Calculations on Lu₂PdAg (P4/mmm, No. 123) with r²SCAN (remark: doubtful) yield a DOS within ~0.2 eV of EF of 0.536 states/eV per atom and a Fermi velocity averaged over the Fermi surface of 7.026 10⁵ m/s.

With AM05, we obtain for MoAl4 (R-3m) a mean atomic volume of 15.8 Å3/atom.

With r²SCAN, we obtain for Sn3Ge5 (Amm2) (remark: without LO-TO splitting) an ω_max(Γ) of 247 cm-1.

As measured, unstrained MgAl2O4 (Fd-3m) has an electronic permittivity of 2.95 (square of refractive index, labelled sodium D line). As measured, unstrained MgAl2O4 (spinel, Fd-3m) has a refractive index of 1.71 (at 589 nm, natural gemstone). Calculations on CaTi2O4-type MgAl₂O₄ ([100] axis strained uniaxially by +0.75%) with PBEsol yield a frequency of the lowest Γ-point optical mode (negative values denote imaginary frequencies) of 109.1 cm-1, a mean electronic dielectric constant ε∞ of 3.339 and a zero-frequency electronic refractive index (directional average) of 1.827.

Calculations on CaMgTl2BrCl5 (P1) (at 4 GPa) with PBEsol yield a lattice parameter a of 6.779 angstrom, a b lattice parameter of 6.779 angstrom, a unit cell dimension c of 7.111 angstrom, a ρ of 5.025 g/cm^3, a mean nearest-neighbour (NN) spacing of 2.591 angstrom and a min. Ca–1NN distance of 2.591 angstrom.

With r²SCAN, we obtain for Al2GeS (I-42d) a formation enthalpy of -0.52 eV/atom.

With r²SCAN, we obtain for NaMg₃ZnPAs₂ (Pmm2, No. 25) (remark: without LO-TO splitting) an ω_max(Γ) of 339 cm-1.

Calculations on SrBa2Br5Cl (Cm) with r²SCAN (remark: doubtful) yield an average electron effective mass of 0.36 m_0.

Calculations on MgYCo₄ (F4̄3m, No. 216) with HSE06 yield a formation enthalpy of -0.17 eV/atom.

Calculations on ZnPt5P (P4/mmm) with r²SCAN (remark: without LO-TO splitting) yield an ω_max(Γ) of 337 cm-1.

Calculations on AgInSe (Cmcm, No. 63) (at the lattice parameters of KInSe) with PBEsol (remark: without LO-TO splitting) yield an ω_max(Γ) of 173 cm-1.

Calculations on ordered Hg₀.₅Zn₀.₅Se₀.₇₅Te₀.₂₅ (P4̄m2, No. 115) with TASK yield a harmonic average of the effective mass of holes over crystal directions of 0.194 m_0.

Calculations on In₄As₃Bi (P4̄3m, No. 215) with r2SCAN0 (remark: doubtful: the cell isn't fully relaxed) yield a theoretical band gap of 0.55 eV.

With HSE06, we obtain for Ga₃AsSb₂ (P4̄m2, No. 115) a theoretical Eg (direct) of 0.643 eV.

Calculations on Zr3BC3 (P4/mmm) with HSE06 yield a formation enthalpy of -0.86 eV/atom.

With AK13, we obtain for LuInSe₂ (R3̄m, No. 166) an average electron effective mass of 0.76 m_0.

Calculations on orthorhombic perovskite BiInO₃ (Pna2₁, No. 33) (under biaxial strain of +1% in the (010) plane) with HSE06 yield a theoretical Eg (direct) of 4.382 eV.

Calculations on Ti₃Si₄C₇ (R3m, No. 160) with optB86b-vdW (remark: doubtful: it includes the strain energy of another functional's geometry) yield a formation enthalpy of -0.17 eV/atom.

Calculations on Ca₂Rh₃As (R3̄m, No. 166) with PBEsol yield a DOS within ~0.2 eV of EF of 0.526 states/eV per atom, a modulus of rigidity (Hill average) of 53.03 GPa, a VRH-averaged elastic modulus E of 140.1 GPa, a c11 of 220.2 GPa, a c12 of 77.71 GPa and a c13 of 87.57 GPa.

With DSH, we obtain for B₂NSb (I4̄2d, No. 122) a theoretical band gap of 1.85 eV.

Calculations on CuAu2AsSe4 (I-42m) with HSE06 yield a theoretical band gap of 0.00 eV.

Calculations on Zr₃ZnIn₂ (P4/mmm, No. 123) with r²SCAN yield a mean atomic volume of 20.7 Å3/atom.

Calculations on KCaIrH₆ (F4̄3m, No. 216) with N12 (remark: without LO-TO splitting) yield an ω_max(Γ) of 2050 cm-1.

Calculations on Ag₂CdSiTe₄ (I4̄2m, No. 121) with PBEsol yield a c33 of 59.79 GPa, a c44 of 20.81 GPa, a Poisson's ratio (Hill) of 0.359, a longitudinal sound speed in the polycrystalline material of 3.407 km/s, a polycrystalline shear wave velocity of 1.598 km/s and a Debye temperature ΘD from the average sound velocity of 171.4 K.